When the reaction Ru(dmpd)2* → Ru(CH3C(CH)CHC(CH2)CH3)(dmpd)* + H* on Ru(0001) precovered with 3.8 NH per nm² (1.59 nm² cell, dmpd: 2,4-dimethylpentadienyl) is calculated with harmonic transition-state theory on optB88-vdW//rev-vdW-DF2 (remark: the same calculation in rev-vdW-DF2 missed its lab check on clean surfaces' barriers; the barrier may be too low, as DFT didn't follow the whole path; any barrier to entering the layer is left out; may be too fast, as any rise to the separated fragments isn't counted), the log10 of the reaction probability per collision from the gas (300 °C, if the layer doesn't block it) is -2.8. When the elementary step *N₂H₄ → 2 *NH₂ on Rh(111) in the presence of 4.0 preadsorbed NH species per nm² (1.01 nm² cell) is calculated with harmonic transition-state theory on optB88-vdW//rev-vdW-DF2 (remark: the same calculation in rev-vdW-DF2 missed its lab check on clean surfaces' barriers; any barrier to entering the layer is left out), the log10 of the reaction probability per collision from the gas (300 °C, if the layer doesn't block it) is 0.0. We ran harmonic transition-state theory on r²SCAN+rVV10//rev-vdW-DF2 on the reaction Al(C2H5)3* → Al(C2H5)2* + C2H5* on Al-terminated RuAl(100) precovered with 14.9 Al per nm² (1.07 nm² cell) (remark: the same calculation in rev-vdW-DF2 missed its lab check on clean surfaces' barriers; the layer is metastable; no saddle, as the path falls straight to the products; may be too fast, as any rise to the separated fragments isn't counted) and found that its log10 of the reaction probability per collision from the gas (300 °C) is 0.0. We ran harmonic transition-state theory on RPBE//rev-vdW-DF2 on the TiSi₂(111) surface reaction SiH₄* → SiH₃* + H* (C54 structure, Si-terminated slab, 10.3 at./nm² of preadsorbed Cl) (1.36 nm² cell) (remark: the layer has a lower arrangement that the search missed; the surface itself rearranges; counts from the reactant's rearranged layer; the top may be too high, as its layer is in a higher form than the reactant's; may include a further rebuilding of the surface) and found that its log10 of the reaction probability per collision from the gas (300 °C, if the layer doesn't block it) is -21.1. When the reaction AlH3(N(CH3)3)* → AlH2(N(CH3)3)* + H* on Al/Sc-terminated Al3Sc(111) precovered with 16.4 Al per nm² (1.16 nm² cell) is calculated with harmonic transition-state theory on optB88-vdW//rev-vdW-DF2 (remark: the same calculation in rev-vdW-DF2 missed its lab check on clean surfaces' barriers; the barrier may be too high, as the path starts above the reactants' lowest state; the surface itself rearranges; may be too fast, as any rise to the separated fragments isn't counted), the log10 of the reaction probability per collision from the gas (300 °C) is 0.0. When the reaction Si2H6* → SiH3SiH2* + H* on Mo(110) precovered with 2.9 (CH3)3CN per nm² (1.75 nm² cell) is calculated with harmonic transition-state theory on rev-vdW-DF2 (remark: this method missed its lab check on clean surfaces' barriers; the saddle is mainly another motion than the bond's breaking), the log10 of the reaction probability per collision from the gas (300 °C, if the layer doesn't block it) is -3.6. When bond scission in SiI₃OH* yielding SiI₂OH* + I* on hexagonal MoSi₂(101̄1) terminated by Si atoms is calculated with harmonic transition-state theory on RPBE//rev-vdW-DF2, the log10 of the reaction probability per collision from the gas (300 °C) is -15.7. We ran harmonic transition-state theory on RPBE//rev-vdW-DF2 on the reaction Ir(MeCp)(cod)* → Ir(cod)* + (MeCp)* on Ir(111) precovered with 0.6 (MeCp) per nm² (1.61 nm² cell, cod: 1,5-cyclooctadiene) (remark: any barrier to entering the layer is left out; the saddle is mainly another motion than the bond's breaking; may be too fast, as any rise to the separated fragments isn't counted) and found that its log10 of the reaction probability per collision from the gas (300 °C, if the layer doesn't block it) is -23.4. We ran harmonic transition-state theory on r²SCAN+rVV10//rev-vdW-DF2 on the reaction Al(acac)I2* → Al(acac)I* + I* on Al-terminated θ-CuAl2(001) (acac: acetylacetonate) (remark: the same calculation in rev-vdW-DF2 missed its lab check on barriers) and found that its log10 of the reaction probability per collision from the gas (300 °C) is 0.0. When the reaction Ni(iPr-amd)2* → Ni(CH3CH(CH3)NC(CH2)NCH(CH3)CH3)(iPr-amd)* + H* on Ni/Si-terminated NiSi(111) precovered with 2.6 H per nm² (1.54 nm² cell, iPr-amd: N,N'-diisopropylacetamidinate) is calculated with harmonic transition-state theory on rev-vdW-DF2 (remark: this method missed its lab check on clean surfaces' barriers; the layer rearranges into a higher form than its reference, and a lower one may exist; may be too fast, as any rise to the separated fragments isn't counted), the log10 of the reaction probability per collision from the gas (300 °C, if the layer doesn't block it) is 0.0. When the reaction SiH2I2* → SiH2I* + I* on Si-terminated PtSi(011) (axes b < a < c) precovered with 6.3 Cl per nm² (1.58 nm² cell) is calculated with harmonic transition-state theory on optB88-vdW//rev-vdW-DF2 (remark: the same calculation in rev-vdW-DF2 missed its lab check on clean surfaces' barriers; the barrier may be too high, as the path starts above the reactants' lowest state; the layer rearranges into a higher form than its reference, and a lower one may exist), the log10 of the reaction probability per collision from the gas (300 °C, if the layer doesn't block it) is -16.2. We ran harmonic transition-state theory on optB88-vdW//rev-vdW-DF2 on the surface reaction AlFI₂_ads → AlFI_ads + I_ads on CoAl(110), Al/Co termination (remark: the same calculation in rev-vdW-DF2 missed its lab check on barriers) and found that its log10 of the reaction probability per collision from the gas (300 °C) is 0.0.